HfTaGe (P4/nmm); optB88-vdW; density of states within about 0.2 eV of the Fermi level 0.398 states/eV per atom
alpha-quartz silica (P3_221), Fe atom occupying a Si lattice site (Fe_Si), substitution level 1/9; DFT-r2SCAN; net spin moment of the cell 4 μB; largest spin moment on one atom 3.106 μB